PBEsol ΔSCF on HSE06 geometries gives an O atom (bonded to 2 Si at 1.65 Å with an angle of 113°; 1.6 Å into the amorphous SiO2 from the interface) in a stack of Hf0.5Zr0.5O2 (orthorhombic, (100) orientation) on SiO2 (amorphous) (remark: atoms' shifts narrowly missed their lab check; one small model of the interface; the alloy is an ordered stand-in; includes this model's interface dipole) a core-level O 1s binding-energy shift (relative to the mean line inside the orthorhombic Hf0.5Zr0.5O2) of 1.48 eV, an initial-state part of the O 1s shift (relative to the mean line inside the orthorhombic Hf0.5Zr0.5O2) of 0.23 eV and a final-state (screening) part of the O 1s shift (relative to the mean line inside the orthorhombic Hf0.5Zr0.5O2) of 1.25 eV.